a-InGaZnO4, O atom (bonded to 2 In and 2 Zn; 3.67 Å from the defect) at interstitial H (charge -1; as H on metal; nearest metals Zn at 1.7 Å, In at 1.8 Å, Zn at 2.8 Å, In at 2.8 Å and Ga at 2.9 Å); DFT (r2SCAN) (remark: not checked against measurements; a learned potential made the glass; usually not the lowest form at this charge; without the cell's charged background, about 0.2 eV higher per unit of positive charge; with the core hole its sign may differ); O 1s BE shift (initial state only) vs. mean O BE of the defect-free film: -0.27 eV; initial-state O 1s core-level binding energy shift relative to the same atom in the defect-free structure: -0.03 eV